crystal & symmetry & method & computed electronic band gap [eV] & lab value \\
\hline
zircon-type ScAsO4 & I41/amd & HSE06 & 5.99 & - \\
Ta₈Hf₂Sc₅CuO₃₂ & C2, #5 & HSE06 & 2.82 & - \\
Ga₂₀CuY₁₁O₄₈ & C2, #5 & r²SCANh & 1.36 & - \\
ZrY₂SrN₄ & Cmmm, #65 & r²SCAN & 0.54 & - \\
MoTeSe & P6₃mc, #186 & HSE06 & 1.15 & - \\
V & Im-3m & r²SCAN & 0.00 & band gap 0 eV (a metal, no gap) \\
KSr₂Y₂Ge₂O₁₂As & Ibca, #73 & HSE06 & 4.66 & - \\
Ag₁₄Li₃IBr₁₈ & Cm, #8 & HSE06 & 1.96 & - \\